DFT results

crystal, case, functional, remark, result
interstitial H in amorphous InGaZnO4 of low density (5.53 g/cm³), mean over sites, HISS, a learned potential made the glass; not checked against measurements; in r2SCAN it would probably ionise first at some sites, "minimum single-hop migration barrier of H among metal sites, q = -1 1.01 eV"
a-Ga-Zn-O (Ga:Zn = 1:5) containing an H_i defect, mean across sites, HISS, a learned potential made the glass; not checked against measurements, "lowest single-hop oxygen-to-oxygen proton migration barrier, charge +1 0.85 eV; minimum single-hop migration barrier of H among metal sites, q = -1 0.90 eV"
V_O-2H complex in a-InZnO with In:Zn = 5:1, mean across sites, HSE06 (relaxed in HSE06), a learned potential made the glass; not checked against measurements, "minimum single-hop migration barrier of H among metal sites, q = 0 0.72 eV"
oxygen vacancy (V_O) in amorphous indium gallium zinc oxide with In:Ga:Zn = 1:2:1, mean across sites, DD-PBE0, a learned potential made the glass; not checked against measurements; in r2SCAN it would probably ionise first at most sites; a larger cell would probably lower r2SCAN's barrier at some sites, "minimum activation energy for a single vacancy jump, charge state 0 1.88 eV"
an O vacancy holding one H in amorphous In-Ga-Zn oxide (In:Ga:Zn = 2:1:2), mean over sites, DD-PBE0, a learned potential made the glass; not checked against measurements, "minimum single-hop migration barrier of H among metal sites, q = +1 1.76 eV"
a-In-Zn-O (In:Zn = 1:3) containing an H_i defect, "site-averaged (n = 8), hydroxyl O bound to 1 In and 2 Zn", HSE06, a learned potential made the glass; not checked against measurements, "lowest single-hop oxygen-to-oxygen proton migration barrier, charge +1 0.57 eV"
a-Ga-Zn-O (Ga:Zn = 1:2) containing an H_i defect, mean across sites, DD-PBE0, a learned potential made the glass; not checked against measurements, "lowest single-hop oxygen-to-oxygen proton migration barrier, charge +1 0.64 eV"